Simulation summary

Formula & Symmetry & System & Method & Remark & Valence band maximum below the vacuum level [eV] \\
\hline
Au3SnP7 & P21/m & (100) surface, ending in Au2Sn over 2 P, from the bulk band edges & HSE06 hybrid DFT & - & 5.0 \\
Na$_2$UTeO$_7$ & Ama2 & (010) surface, terminated by half a layer of Na$_2$Te$_2$ over O and 2 O, from the bulk band edges & HSE06 hybrid DFT & - & 6.2 \\
Cu$_2$BeGeTe$_4$ & I$\bar{4}$ & (110) surface, terminated by CuGeTe$_2$ over CuBeTe$_2$, from the bulk band edges & r2SCAN+rVV10 & - & 5.1 \\
CoC$_2$O$_4$·2H$_2$O & C2/c & (001) surface, terminated by 2 O over CH$_2$, pattern: 1 of 2 that end so, from the bulk band edges & HSE06 hybrid DFT & - & 8.3 \\
ordered Ga$_{0.5}$Al$_{0.5}$Sb & P$\bar{4}$m2 & (100) surface, terminated by GaSb over AlSb, from the bulk band edges & r2SCAN+rVV10 & - & 4.9 \\
half-Heusler ZrRhBi & - & (111) surface, terminated by Bi over Rh, from the bulk band edges & HSE06 hybrid DFT & - & 4.7 \\
Te$_2$Se & P6$_3$mc & (11$\bar{2}$0) surface, terminated by Te$_2$Se over Te$_2$Se, from the bulk band edges & HSE06 hybrid DFT & - & 5.4 \\
V3AsTe3 & P63/m & (10-10) surface, ending in Te over V, from the bulk band edges & HSE06 hybrid DFT & - & 5.4 \\
TiBO$_3$ & C2/c & (10$\bar{1}$) surface, terminated by O over TiBO, from the bulk band edges & HSE06 hybrid DFT & - & 5.6 \\
FeAl$_2$F$_9$ & P$\bar{3}$m1 & (01$\bar{1}$1) surface, terminated by half a layer of F over FeAl$_2$F$_6$, from the bulk band edges & r2SCAN+U & - & 11.3 \\
Mn3WO6 & R-3 & (01-12) surface, ending in MnO2 over Mn, from the bulk band edges & r2SCAN+U & - & 4.8 \\
Hg(OH)F & P2$_1$2$_1$2$_1$ & (001) surface, terminated by OHF over Hg, from the bulk band edges & r2SCAN meta-GGA & - & 6.5 \\
AgAlTeS & Cc & (110) surface, ending in S over Al, from the bulk band edges & r2SCAN+rVV10 & - & 5.8 \\
CsNO$_3$ & P3$_1$ & (10$\bar{1}$0) surface, terminated by O over O, O and 2 N, from the bulk band edges & HSE06 hybrid DFT & - & 7.4 \\
KF·2H2O & Pmc21 & (010) surface, ending in FH2 over H, from the bulk band edges & HSE06 hybrid DFT & - & 7.1 \\
Bi$_3$ScS$_6$ & R$\bar{3}$ & (21$\bar{3}$4) surface, terminated by Bi$_2$S$_3$ over S, from the bulk band edges & r2SCAN+rVV10 & - & 5.7 \\
NdP$_5$ & P2$_1$/m & (010) surface, terminated by NdP over P, from the bulk band edges & HSE06 hybrid DFT & 4f levels left out & 4.5 \\
BaPdTe & P63/mmc & (10-11) surface, ending in half a plane of Ba over Pd, from the bulk band edges & r2SCAN+rVV10 & - & 2.3 \\
LaAgW$_2$O$_8$ & C2/m & (11$\bar{1}$) surface, terminated by 2 O over WO, from the bulk band edges & r2SCAN meta-GGA & - & 6.4 \\
Ba3CaSi2 & Ibam & (011) surface, ending in Si over Ba, from the bulk band edges & r2SCAN meta-GGA & - & 2.8 \\
ZnIrF6 & R-3 & (0001) surface, ending in Zn over 3 F, from the bulk band edges & r2SCAN meta-GGA & - & 7.8 \\
Ga-1212 (Sr$_2$YCu$_2$GaO$_7$) & - & (310) surface, terminated by Cu over Ga, from the bulk band edges & HSE06 hybrid DFT & - & 5.0 \\
Ba$_2$HfS$_4$ & I4/mmm & (110) surface, terminated by half a layer of S over Ba$_2$HfS$_2$, from the bulk band edges & r2SCAN+rVV10 & - & 5.9 \\
Zn2SiO4 & I-42m & (301) surface, ending in O (out of ZnO) over half a plane of O, Zn (out of ZnO) and Si, from the bulk band edges & r2SCAN meta-GGA & - & 8.4 \\
quadruple perovskite CaCu$_3$Mn$_4$O$_{12}$ & - & (310) surface, terminated by O over 2 Mn (out of Cu$_2$Mn$_2$) and O, from the bulk band edges & r2SCAN meta-GGA & - & 5.7 \\
BaGa$_2$O$_3$S & Imm2 & (010) surface, terminated by 2 O over 2 Ga, from the bulk band edges & HSE06 hybrid DFT & - & 7.6 \\
LaV$_3$O$_9$ & P2$_1$/m & (001) surface, terminated by 2 O over VO, from the bulk band edges & HSE06 hybrid DFT & - & 8.7 \\
Sr2PdO3 & Immm & (101) surface, ending in Sr over O, from the bulk band edges & HSE06 hybrid DFT & - & 3.0 \\
Ca$_3$BN$_3$ & P4/mmm & (100) surface, terminated by half a layer of Ca$_2$N over CaBN$_2$, from the bulk band edges & HSE06 hybrid DFT & The ionisation energy lies outside the usual range, so it may be wrong & 2.0 \\
HfVO4 & C2/m & (001) surface, ending in O over O and HfV, from the bulk band edges & HSE06 hybrid DFT & - & 7.6 \\
Li$_4$Sr$_3$Si$_2$N$_6$ & C2/m & (110) surface, terminated by half a layer of Sr over N, from the bulk band edges & r2SCAN meta-GGA & - & 1.9 \\
Ca2PtO4 & Pbam & (010) surface, ending in Ca over O, from the bulk band edges & r2SCAN meta-GGA & - & 3.9 \\